- cubic MnF<sub>2</sub> (Pa-3): r²SCAN+U+rVV10 stabilisation energy of the lowest-energy order found (collinear or non-collinear) with respect to the candidate's own magnetic order 0.0 meV per magnetic atom, stabilisation energy of non-collinear magnetic order at fixed crystal structure 0.0 meV per magnetic atom, noncollinear stabilization energy relative to the most stable collinear configuration 0.0 meV per magnetic atom, E(lowest coplanar or collinear) − E(noncoplanar) 0.0 meV per magnetic atom, ΔE = E(FM) − E(lowest order, noncollinear included) 15 meV per magnetic atom, magnetisation μ₀M with spins free to rotate 0.00 T
- rhombohedral Fe<sub>4</sub>Mo<sub>3</sub>O<sub>15</sub> (R3): r²SCAN+U stabilisation energy of the lowest-energy order found (collinear or non-collinear) with respect to the candidate's own magnetic order 10.5 meV per magnetic atom, stabilisation energy of non-collinear magnetic order at fixed crystal structure 11.3 meV per magnetic atom, noncollinear stabilization energy relative to the most stable collinear configuration 8.4 meV per magnetic atom, E(lowest coplanar or collinear) − E(noncoplanar) 0.0 meV per magnetic atom, ΔE = E(FM) − E(lowest order, noncollinear included) 154 meV per magnetic atom
- triclinic Nb<sub>2</sub>V<sub>5</sub>O<sub>10</sub> (P-1): r2SCAN stabilisation energy of the lowest-energy order found (collinear or non-collinear) with respect to the candidate's own magnetic order 0.0 meV per magnetic atom, stabilisation energy of non-collinear magnetic order at fixed crystal structure 0.0 meV per magnetic atom, noncollinear stabilization energy relative to the most stable collinear configuration 0.0 meV per magnetic atom, E(lowest coplanar or collinear) − E(noncoplanar) 0.0 meV per magnetic atom, ΔE = E(FM) − E(lowest order, noncollinear included) 253 meV per magnetic atom, magnetisation μ₀M with spins free to rotate 0.00 T
- YMn2ScO6 (P31m): r2SCAN stabilisation energy of the lowest-energy order found (collinear or non-collinear) with respect to the candidate's own magnetic order 8.2 meV per magnetic atom, stabilisation energy of non-collinear magnetic order at fixed crystal structure 8.4 meV per magnetic atom, ∠(S<sub>i</sub>, S<sub>j</sub>) for the closest spins that are neither parallel nor antiparallel 120 deg, noncollinear stabilization energy relative to the most stable collinear configuration 8.2 meV per magnetic atom, E(lowest coplanar or collinear) − E(noncoplanar) 0.0 meV per magnetic atom, ΔE = E(FM) − E(lowest order, noncollinear included) 76 meV per magnetic atom
- rhombohedral MnPdF<sub>4</sub> (R-3): r²SCAN+U+rVV10 stabilisation energy of the lowest-energy order found (collinear or non-collinear) with respect to the candidate's own magnetic order 0.7 meV per magnetic atom, stabilisation energy of non-collinear magnetic order at fixed crystal structure 0.0 meV per magnetic atom, noncollinear stabilization energy relative to the most stable collinear configuration 0.0 meV per magnetic atom, E(lowest coplanar or collinear) − E(noncoplanar) 0.0 meV per magnetic atom, ΔE = E(FM) − E(lowest order, noncollinear included) 60 meV per magnetic atom, magnetisation μ₀M with spins free to rotate 0.37 T
- trigonal MnFeF<sub>6</sub> (P-3): r²SCAN+U stabilisation energy of the lowest-energy order found (collinear or non-collinear) with respect to the candidate's own magnetic order 1.7 meV per magnetic atom, stabilisation energy of non-collinear magnetic order at fixed crystal structure 2.3 meV per magnetic atom, ∠(S<sub>i</sub>, S<sub>j</sub>) for the closest spins that are neither parallel nor antiparallel 119 deg, noncollinear stabilization energy relative to the most stable collinear configuration 1.7 meV per magnetic atom, E(lowest coplanar or collinear) − E(noncoplanar) 0.0 meV per magnetic atom, ΔE = E(FM) − E(lowest order, noncollinear included) 39 meV per magnetic atom
- Ag3CdFe3F14 (R-3m): r2SCAN stabilisation energy of the lowest-energy order found (collinear or non-collinear) with respect to the candidate's own magnetic order 10.7 meV per magnetic atom, stabilisation energy of non-collinear magnetic order at fixed crystal structure 11.1 meV per magnetic atom, ∠(S<sub>i</sub>, S<sub>j</sub>) for the closest spins that are neither parallel nor antiparallel 120 deg, noncollinear stabilization energy relative to the most stable collinear configuration 10.2 meV per magnetic atom, E(lowest coplanar or collinear) − E(noncoplanar) 0.0 meV per magnetic atom, ΔE = E(FM) − E(lowest order, noncollinear included) 86 meV per magnetic atom
- Li3MnAl2NbO7 (P3m1): r²SCAN+U stabilisation energy of the lowest-energy order found (collinear or non-collinear) with respect to the candidate's own magnetic order 36.6 meV per magnetic atom, stabilisation energy of non-collinear magnetic order at fixed crystal structure 55.4 meV per magnetic atom, ∠(S<sub>i</sub>, S<sub>j</sub>) for the closest spins that are neither parallel nor antiparallel 120 deg, noncollinear stabilization energy relative to the most stable collinear configuration 36.6 meV per magnetic atom, E(lowest coplanar or collinear) − E(noncoplanar) 0.0 meV per magnetic atom, ΔE = E(FM) − E(lowest order, noncollinear included) 423 meV per magnetic atom
- orthorhombic Y<sub>2</sub>Cu<sub>2</sub>O<sub>5</sub> (Pnma): r²SCAN+U stabilisation energy of the lowest-energy order found (collinear or non-collinear) with respect to the candidate's own magnetic order 0.0 meV per magnetic atom, stabilisation energy of non-collinear magnetic order at fixed crystal structure 0.0 meV per magnetic atom, noncollinear stabilization energy relative to the most stable collinear configuration 0.0 meV per magnetic atom, E(lowest coplanar or collinear) − E(noncoplanar) 0.0 meV per magnetic atom, ΔE = E(FM) − E(lowest order, noncollinear included) 42 meV per magnetic atom, magnetisation μ₀M with spins free to rotate 0.00 T
- FeF3 (I41/amd): r²SCAN+U stabilisation energy of the lowest-energy order found (collinear or non-collinear) with respect to the candidate's own magnetic order 12.0 meV per magnetic atom, stabilisation energy of non-collinear magnetic order at fixed crystal structure 12.5 meV per magnetic atom, ∠(S<sub>i</sub>, S<sub>j</sub>) for the closest spins that are neither parallel nor antiparallel 144 deg, noncollinear stabilization energy relative to the most stable collinear configuration 12.0 meV per magnetic atom, E(lowest coplanar or collinear) − E(noncoplanar) 0.0 meV per magnetic atom, ΔE = E(FM) − E(lowest order, noncollinear included) 155 meV per magnetic atom
- Li2Mn2GeO5 (Cmc21): r²SCAN+U stabilisation energy of the lowest-energy order found (collinear or non-collinear) with respect to the candidate's own magnetic order 0.0 meV per magnetic atom, stabilisation energy of non-collinear magnetic order at fixed crystal structure 0.0 meV per magnetic atom, noncollinear stabilization energy relative to the most stable collinear configuration 0.0 meV per magnetic atom, E(lowest coplanar or collinear) − E(noncoplanar) 0.0 meV per magnetic atom, ΔE = E(FM) − E(lowest order, noncollinear included) 84 meV per magnetic atom, magnetisation μ₀M with spins free to rotate 0.00 T
- FeGaO3 (P63/mmc): r²SCAN+U stabilisation energy of the lowest-energy order found (collinear or non-collinear) with respect to the candidate's own magnetic order 18.4 meV per magnetic atom, stabilisation energy of non-collinear magnetic order at fixed crystal structure 23.6 meV per magnetic atom, ∠(S<sub>i</sub>, S<sub>j</sub>) for the closest spins that are neither parallel nor antiparallel 120 deg, noncollinear stabilization energy relative to the most stable collinear configuration 18.4 meV per magnetic atom, E(lowest coplanar or collinear) − E(noncoplanar) 0.0 meV per magnetic atom, ΔE = E(FM) − E(lowest order, noncollinear included) 307 meV per magnetic atom
- cubic MgMn<sub>3</sub>O<sub>4</sub> (P-43m): r²SCAN+U stabilisation energy of the lowest-energy order found (collinear or non-collinear) with respect to the candidate's own magnetic order 15.3 meV per magnetic atom, stabilisation energy of non-collinear magnetic order at fixed crystal structure 17.9 meV per magnetic atom, ∠(S<sub>i</sub>, S<sub>j</sub>) for the closest spins that are neither parallel nor antiparallel 120 deg, noncollinear stabilization energy relative to the most stable collinear configuration 13.1 meV per magnetic atom, E(lowest coplanar or collinear) − E(noncoplanar) 0.7 meV per magnetic atom, ΔE = E(FM) − E(lowest order, noncollinear included) 157 meV per magnetic atom
- Cu2MoO5 (C2/m): r²SCAN+U stabilisation energy of the lowest-energy order found (collinear or non-collinear) with respect to the candidate's own magnetic order 1.0 meV per magnetic atom, stabilisation energy of non-collinear magnetic order at fixed crystal structure 0.0 meV per magnetic atom, noncollinear stabilization energy relative to the most stable collinear configuration 0.0 meV per magnetic atom, E(lowest coplanar or collinear) − E(noncoplanar) 0.0 meV per magnetic atom, ΔE = E(FM) − E(lowest order, noncollinear included) 7 meV per magnetic atom, magnetisation μ₀M with spins free to rotate 0.00 T
- monoclinic Li<sub>8</sub>Mn<sub>3</sub>Sn<sub>4</sub>O<sub>15</sub> (C2/m): r²SCAN+U stabilisation energy of the lowest-energy order found (collinear or non-collinear) with respect to the candidate's own magnetic order 0.0 meV per magnetic atom, stabilisation energy of non-collinear magnetic order at fixed crystal structure 0.0 meV per magnetic atom, noncollinear stabilization energy relative to the most stable collinear configuration 0.0 meV per magnetic atom, E(lowest coplanar or collinear) − E(noncoplanar) 0.0 meV per magnetic atom, ΔE = E(FM) − E(lowest order, noncollinear included) 22 meV per magnetic atom, magnetisation μ₀M with spins free to rotate 0.00 T
- sillenite Bi<sub>25</sub>FeO<sub>40</sub> (P23): r²SCAN+U stabilisation energy of the lowest-energy order found (collinear or non-collinear) with respect to the candidate's own magnetic order 0.5 meV per magnetic atom, stabilisation energy of non-collinear magnetic order at fixed crystal structure 0.0 meV per magnetic atom, noncollinear stabilization energy relative to the most stable collinear configuration 0.0 meV per magnetic atom, E(lowest coplanar or collinear) − E(noncoplanar) 0.0 meV per magnetic atom, ΔE = E(FM) − E(lowest order, noncollinear included) 0.0 meV per magnetic atom, magnetisation μ₀M with spins free to rotate 0.00 T
- Cs2Ag4CdFe6F26 (Cm): r2SCAN stabilisation energy of the lowest-energy order found (collinear or non-collinear) with respect to the candidate's own magnetic order 2.5 meV per magnetic atom, stabilisation energy of non-collinear magnetic order at fixed crystal structure 2.3 meV per magnetic atom, ∠(S<sub>i</sub>, S<sub>j</sub>) for the closest spins that are neither parallel nor antiparallel 156 deg, noncollinear stabilization energy relative to the most stable collinear configuration 2.5 meV per magnetic atom, E(lowest coplanar or collinear) − E(noncoplanar) 0.0 meV per magnetic atom, ΔE = E(FM) − E(lowest order, noncollinear included) 79 meV per magnetic atom
- MnSO4 (Cmcm): r²SCAN+U stabilisation energy of the lowest-energy order found (collinear or non-collinear) with respect to the candidate's own magnetic order 0.0 meV per magnetic atom, stabilisation energy of non-collinear magnetic order at fixed crystal structure 0.0 meV per magnetic atom, noncollinear stabilization energy relative to the most stable collinear configuration 0.0 meV per magnetic atom, E(lowest coplanar or collinear) − E(noncoplanar) 0.0 meV per magnetic atom, ΔE = E(FM) − E(lowest order, noncollinear included) 5 meV per magnetic atom, magnetisation μ₀M with spins free to rotate 0.00 T
- triclinic Mg<sub>8</sub>Fe<sub>2</sub>O<sub>11</sub> (P-1): r2SCAN stabilisation energy of the lowest-energy order found (collinear or non-collinear) with respect to the candidate's own magnetic order 0.0 meV per magnetic atom, stabilisation energy of non-collinear magnetic order at fixed crystal structure 0.0 meV per magnetic atom, noncollinear stabilization energy relative to the most stable collinear configuration 0.0 meV per magnetic atom, E(lowest coplanar or collinear) − E(noncoplanar) 0.0 meV per magnetic atom, ΔE = E(FM) − E(lowest order, noncollinear included) 2 meV per magnetic atom, magnetisation μ₀M with spins free to rotate 0.00 T
- trigonal Ag<sub>11</sub>Mg<sub>11</sub>Fe<sub>3</sub>AlO<sub>3</sub>F<sub>39</sub> (P3): r2SCAN stabilisation energy of the lowest-energy order found (collinear or non-collinear) with respect to the candidate's own magnetic order 0.0 meV per magnetic atom, stabilisation energy of non-collinear magnetic order at fixed crystal structure 0.0 meV per magnetic atom, noncollinear stabilization energy relative to the most stable collinear configuration 0.0 meV per magnetic atom, E(lowest coplanar or collinear) − E(noncoplanar) 0.0 meV per magnetic atom, ΔE = E(FM) − E(lowest order, noncollinear included) 192 meV per magnetic atom, magnetisation μ₀M with spins free to rotate 0.07 T
- trigonal Fe<sub>2</sub>InIrO<sub>6</sub> (P-3m1): r2SCAN stabilisation energy of the lowest-energy order found (collinear or non-collinear) with respect to the candidate's own magnetic order 13.9 meV per magnetic atom, stabilisation energy of non-collinear magnetic order at fixed crystal structure 22.4 meV per magnetic atom, ∠(S<sub>i</sub>, S<sub>j</sub>) for the closest spins that are neither parallel nor antiparallel 120 deg, noncollinear stabilization energy relative to the most stable collinear configuration 13.9 meV per magnetic atom, E(lowest coplanar or collinear) − E(noncoplanar) 0.0 meV per magnetic atom, ΔE = E(FM) − E(lowest order, noncollinear included) 250 meV per magnetic atom
- FeSc2AlO6 (P31m): r²SCAN+U stabilisation energy of the lowest-energy order found (collinear or non-collinear) with respect to the candidate's own magnetic order 15.6 meV per magnetic atom, stabilisation energy of non-collinear magnetic order at fixed crystal structure 19.7 meV per magnetic atom, ∠(S<sub>i</sub>, S<sub>j</sub>) for the closest spins that are neither parallel nor antiparallel 120 deg, noncollinear stabilization energy relative to the most stable collinear configuration 15.6 meV per magnetic atom, E(lowest coplanar or collinear) − E(noncoplanar) 0.0 meV per magnetic atom, ΔE = E(FM) − E(lowest order, noncollinear included) 220 meV per magnetic atom
- monoclinic Fe<sub>2</sub>W<sub>3</sub>O<sub>12</sub> (Pc): r²SCAN+U stabilisation energy of the lowest-energy order found (collinear or non-collinear) with respect to the candidate's own magnetic order 12.4 meV per magnetic atom, stabilisation energy of non-collinear magnetic order at fixed crystal structure 9.9 meV per magnetic atom, ∠(S<sub>i</sub>, S<sub>j</sub>) for the closest spins that are neither parallel nor antiparallel 90 deg, noncollinear stabilization energy relative to the most stable collinear configuration 12.4 meV per magnetic atom, E(lowest coplanar or collinear) − E(noncoplanar) 0.0 meV per magnetic atom, ΔE = E(FM) − E(lowest order, noncollinear included) 186 meV per magnetic atom
- trigonal Cu<sub>5</sub>FeAlRh<sub>5</sub>O<sub>13</sub> (P3m1): r²SCAN+U stabilisation energy of the lowest-energy order found (collinear or non-collinear) with respect to the candidate's own magnetic order 22.7 meV per magnetic atom, stabilisation energy of non-collinear magnetic order at fixed crystal structure 27.2 meV per magnetic atom, ∠(S<sub>i</sub>, S<sub>j</sub>) for the closest spins that are neither parallel nor antiparallel 120 deg, noncollinear stabilization energy relative to the most stable collinear configuration 22.7 meV per magnetic atom, E(lowest coplanar or collinear) − E(noncoplanar) 0.0 meV per magnetic atom, magnetisation μ₀M with spins free to rotate 0.00 T